Calculated properties

When tetragonal MnCuRbS$_2$ in I$\bar{4}$m2 is calculated with r²SCAN, the volume per atom is 21.8 Å³/atom.
When orthorhombic Pb$_2$SeTe in Pmn2$_1$ is calculated with SevenNet-l3i5 (machine-learned potential), the volume per atom is 32.9 Å³/atom.
We ran r²SCAN on monoclinic Mg$_6$STe$_5$ in C2/m and found that its volume per atom is 24.8 Å³/atom.
We ran PBEsol on Ba3ZnNi2O6 in C2 and found that its volume per atom is 16.0 Å³/atom.